DFT results

AgF₂ in Cmce, orthorhombic
functional: DFT-r2SCAN
bulk modulus K: 53 GPa

La₄Tc₃O₁₀(OH)₄ in C2, monoclinic
functional: r²SCAN+rVV10
net magnetic moment μ: 0.00 Bohr magnetons per atom

Nb₂V₅Cu₃ in P3m1, trigonal
functional: DFT-r2SCAN
maximum magnetic moment on an individual atom: 1.99 μ_B
net magnetization: 0.02 T
abs((N_↑ − N_↓)/(N_↑ + N_↓)) at E_F: 1 %

Ca2CuTaO6 in P21/c, (111) surface
functional: DFT-r2SCAN
remark: may be polar
surface energy: 1.35 J/m²

Bi₂CoO₅ in P1, triclinic
functional: r²SCAN+U+rVV10
theoretical smallest direct band-gap energy E_g,dir: 1.08 eV

ErZrSbO₅ in P2₁/c, monoclinic
functional: DFT-r2SCAN
heat of formation: -3.11 eV/atom

Zn₄In₂O₆(O₂) in P2/m, monoclinic
functional: DFT-r2SCAN
heat of formation: -1.44 eV/atom

SrSn₂O₅ in Cmmm, orthorhombic
functional: DFT-r2SCAN
net magnetic moment μ: 0.00 Bohr magnetons per atom

MgHgNi2O4 in P-3m1
functional: r²SCAN+U
net magnetic moment μ: 0.00 Bohr magnetons per atom

TaN₂ in C2/m, monoclinic, spin-unpolarized
functional: DFT-r2SCAN
heat of formation: -1.02 eV/atom

MgZnBeS3 in Pmn21
functional: r²SCAN+rVV10
mean atomic volume: 17.1 Å³/atom

Sc₄B₃Bi in P3m1, trigonal
functional: DFT-r2SCAN
density: 5.27 g cm⁻³
E_hull (compound itself excluded from the hull): 64 meV/atom
cohesive energy: 5.31 eV/atom
electronic DOS g(E_F): 0.47 per eV per atom

K4MgTi4Te9 in P3m1
functional: DFT-r2SCAN
remark: the magnetic order is undecided
net magnetic moment μ: 0.22 Bohr magnetons per atom

alpha-Li₃Fe₂(PO₄)₃
functional: r²SCAN+U
maximum magnetic moment on an individual atom: 3.99 μ_B
net magnetization: 0.00 T
lowest energy among non-FM spin configurations, referenced to FM: -14 meV per magnetic atom

VO₂ in P4₂nm, tetragonal
functional: DFT-r2SCAN
maximum magnetic moment on an individual atom: 0.85 μ_B
net magnetization: 0.40 T
abs((N_↑ − N_↓)/(N_↑ + N_↓)) at E_F: 100 %
lowest energy among non-FM spin configurations, referenced to FM: 74 meV per magnetic atom

Mn(N₂H₄)(SO₄) in Pccn, orthorhombic
functional: DFT-r2SCAN
bulk modulus K: 38 GPa

ScV₂Ge in P4₂/n, tetragonal
functional: DFT-r2SCAN
density: 5.37 g cm⁻³
E_hull (compound itself excluded from the hull): 201 meV/atom
cohesive energy: 4.64 eV/atom
electronic DOS g(E_F): 0.54 per eV per atom

PrPtPb in F-43m, cubic
functional: DFT-PBEsol
density: 11.35 g cm⁻³
E_hull (compound itself excluded from the hull): 100 meV/atom
electronic DOS g(E_F): 2.26 per eV per atom

Pa₂GeS in I4₁/amd, tetragonal
functional: DFT-r2SCAN
rigidity modulus: 61 GPa
modulus of elasticity: 157 GPa

NiGe2O5 in P1
functional: r²SCAN+U
heat of formation: -1.70 eV/atom

Mg₃N₂ in R-3c, rhombohedral, spin-unpolarized
functional: DFT-r2SCAN
mean atomic volume: 12.0 Å³/atom

MgTe in I-43m
functional: r²SCAN+rVV10
density: 3.01 g cm⁻³
E_hull (compound itself excluded from the hull): 158 meV/atom
cohesive energy: 3.03 eV/atom
observed: MgTe (phase not stated): cohesive energy 571 kJ/mol (heats of formation); MgTe (wurtzite, P63mc): density 3.85 g/cm³

HfTi₄As₃ in Pnma, orthorhombic
functional: DFT-r2SCAN
density: 7.47 g cm⁻³
E_hull (compound itself excluded from the hull): 38 meV/atom
cohesive energy: 5.19 eV/atom
electronic DOS g(E_F): 0.71 per eV per atom

Zn3MnVN4 in P21
functional: DFT-r2SCAN
remark: the magnetic order is undecided
net magnetic moment μ: 0.44 Bohr magnetons per atom